formula & symmetry & case & theory & remark & result \\
\hline
silicon & Fd-3m, no. 227 & Te on Si's site at the 30° Shockley partial, Burgers vector 1/6⟨112⟩, line along ⟨110⟩, glide plane (111), core structure: glide set, with its core atoms paired along the line, one defect per 15.4 Å of line & dielectric-dependent r2SCAN hybrid on r2SCAN geometries & the same calculation in r2SCAN missed its lab check & binding energy to the dislocation (positive if they attract, Fermi level at mid-gap, charge +1 at the core and +2 in the bulk) 0.52 eV \\
silicon carbide & P6$_{3}$mc, no. 186 & Si vacancy at the Si core of the basal 90° Shockley partial, 4H polytype, Burgers vector 1/3⟨1-100⟩, line along ⟨11-20⟩, glide plane (0001), core structure: glide set, with the single-period reconstruction, one defect per 12.3 Å of line & HSE06 on r2SCAN geometries & the same calculation in r2SCAN missed its lab check in Si; may include the metastable core's own relaxation; a neighbour fills the vacancy at the core or in the bulk & binding energy to the dislocation (positive if they attract, charge +1) 3.81 eV; binding energy to the dislocation (positive if they attract, charge +2) 3.63 eV; binding energy to the dislocation (positive if they attract, charge -1) 4.04 eV \\
GaN & P63mc & S on N's site at the threading edge (a-type) dislocation, Burgers vector 1/3⟨11-20⟩, line along [0001], glide plane (1-100), core structure: 5/7 ring, one defect per 10.4 Å of line & r2SCAN & this method missed its lab check in Si & binding energy to the dislocation (positive if they attract, Fermi level 1.14 eV above the valence band) 1.67 eV; binding energy to the dislocation (positive if they attract, Fermi level 1.99 eV above the valence band) 1.67 eV \\
GaAs & F-43m & Mg on Ga's site at the As core of the 90° Shockley partial, Burgers vector 1/6⟨112⟩, line along ⟨110⟩, glide plane (111), core structure: glide set, with the double-period reconstruction, one defect per 16.0 Å of line & dielectric-dependent r2SCAN hybrid on r2SCAN geometries & the same calculation in r2SCAN missed its lab check in Si; includes the potential of a charged line, which depends on the cell & binding energy to the dislocation (positive if they attract, charge -1) 0.78 eV \\